Simulation summary

1. SnSi3O8 in Immm: PBEsol transverse wave speed cT in a polycrystalline solid 5.403 km/s, Debye temperature (elastic) 861.0 K
2. indium aluminum arsenide InAl₂As₃ in No. 36: PBE transverse wave speed cT in a polycrystalline solid 2.795 km/s, Debye temperature (elastic) 315.2 K
3. magnesium titanium tantalum oxide MgTiTa₂O₈ in No. 3: PBEsol transverse wave speed cT in a polycrystalline solid 3.367 km/s, Debye temperature (elastic) 504.9 K
4. Sc4YInN6 in Pm: PBEsol transverse wave speed cT in a polycrystalline solid 4.995 km/s, Debye temperature (elastic) 720.3 K
5. tungsten molybdenum nitride WMoN₂ in No. 25: PBE transverse wave speed cT in a polycrystalline solid 3.287 km/s, Debye temperature (elastic) 504.5 K
6. Li₂In₂SeS₃ in No. 5: r2SCAN transverse wave speed cT in a polycrystalline solid 2.162 km/s, Debye temperature (elastic) 250.7 K
7. Cs4TlF5 in C2/m: PBEsol transverse wave speed cT in a polycrystalline solid 1.502 km/s, Debye temperature (elastic) 173.4 K
8. GaBP₂ in No. 160: vdW-DF-C09 transverse wave speed cT in a polycrystalline solid 4.595 km/s, Debye temperature (elastic) 599.8 K
9. YSc2GaN4 in P2/m: PBEsol transverse wave speed cT in a polycrystalline solid 4.673 km/s, Debye temperature (elastic) 680.2 K
10. In₃Al₃PAs₅ in No. 156: LDA transverse wave speed cT in a polycrystalline solid 2.697 km/s, Debye temperature (elastic) 308.5 K
11. MgGeAs₂ in No. 33: PBE transverse wave speed cT in a polycrystalline solid 2.489 km/s, Debye temperature (elastic) 280.7 K
12. Ga₃PAs₂ in No. 119: PBE transverse wave speed cT in a polycrystalline solid 3.042 km/s, Debye temperature (elastic) 354.0 K
13. cubic ZrO₂: PBEsol transverse wave speed cT in a polycrystalline solid 4.187 km/s, Debye temperature (elastic) 630.0 K; vs lab value: ZrO2 (phase not stated): transverse speed of sound 3660 m/s (ceramic, sample density 5.70 g/cm3)
14. niobium phosphide NbP₄ in No. 123: PBE transverse wave speed cT in a polycrystalline solid 4.146 km/s, Debye temperature (elastic) 534.6 K
15. ZrTiSi2 in Pmmm: PBE transverse wave speed cT in a polycrystalline solid 2.683 km/s, Debye temperature (elastic) 354.6 K
16. SiGe in No. 25: PBEsol transverse wave speed cT in a polycrystalline solid 3.775 km/s, Debye temperature (elastic) 447.7 K